Cd₃HgZn₃Te₇ in R3m, #160, Mg_Zn center (site 1 of 3), 1 in 9 by PBEsol -> substitution energy -0.9 eV
Zr3N4 in R-3m, C substituting for N (3-fold site), 1 in 28 by HSE06 -> substitution energy 3.5 eV
Y3Co2Sn3 in P-1, Pb substituting for Sn (3-fold site), 1 in 12 by r2SCAN -> substitution energy 0.7 eV
Zr₃AlC₂ MAX phase in P6₃/mmc, #194, O_C center, 1 in 12 by PBEsol -> substitution energy -3.7 eV
LaAg₈Te₆ in R-3, #148, In_Ag center (7-fold site), 1 in 16 by PET-MAD-S 1.6 (machine-learned potential) -> substitution energy -0.8 eV
Y₆Zn₅Sn in C2/m, #12, In_Zn center (site 2 of 3), 1 in 10 by WC (remark: doubtful: it includes the strain energy of another functional's geometry) -> substitution energy -0.6 eV
Nb₄NiInC₂ in P-6m2, #187, Co_Ni center, 1 in 4 by r2SCAN -> substitution energy 0.5 eV
Pt₄S₂Se₃Te₃, Br_Te center (site 1 of 3) in a sheet, 1 in 6 by rev-vdW-DF2 -> substitution energy -0.1 eV